Within mBJ, CuMnO2 in P-1 (+1% uniaxial strain along [100]) is found to have a magnetic moment of 0.0 μB/atom.
Ag2CdSnTe4 in I-42m (+2% uniaxial strain along [001]) was studied in M11, where its theoretical electronic band gap equals 4.5 eV.
Within vdW-DF-cx, Ti8CdCu3 in C2/m (+2.4% uniaxial strain along [001], other dimensions held) is found to have an electronic density of states near the Fermi level (within about 0.4 eV) of 0.930 states/eV per atom.
Within PBEsol, the niobium molybdenum tin carbide NbMoSnC in #164 is found to have a cell volume per atom of 15 A^3/atom.
Within RS-DDH, Cu1 F1 Se1 Sr1 in #129 ((001) biaxial strain, ε∥ = +1.5%, ε⊥ = 0) is found to have an absorption edge at α = 10 μm⁻¹ of 3.530 eV, a R(589 nm) of 17.09 %, a refractive index n (λ = 589 nm) of 2.410, a 589 nm extinction coefficient of 0.000, a refractive index n (λ = 193 nm) of 2.035 and a 193 nm extinction coefficient of 1.206.
the vanadium manganese selenide VMn3Se6 in #148 ((0001) biaxial strain, ε∥ = +1.6%, ε⊥ = 0) was studied in PBEsol, where its magnetic moment equals 1.0 μB/atom.
Within MACE-MPA-0 (machine-learned potential), intermetallic FeCo3Pt3 in #8 is found to have a cell volume per atom of 13 A^3/atom.
Within MACE-MPA-0 (machine-learned potential), zinc silicate in #139 is found to have a lowest ω_opt(Γ) (< 0 if imaginary) of -177.9 cm-1.